First-principles data

At the r²SCAN level, an As dangling bond (backed by two Ga and one In) with added Cl near the interface of Al2O3 on In0.5Ga0.5As(110) (0.6 Å into the In0.5Ga0.5As from interface 1, the upper (110) face of In0.5Ga0.5As against Al2O3) (remark: one site in one model; shallow levels aren't counted; a lower structure may be missing; the passivant doesn't stay bonded at the defect; the defect moves or rebonds away from this site; its depth differs with its charge) shows a stable charge with the Fermi level at the VBM of In0.5Ga0.5As of 0.00 e and a stable charge with the Fermi level at the CBM of In0.5Ga0.5As of -2 e.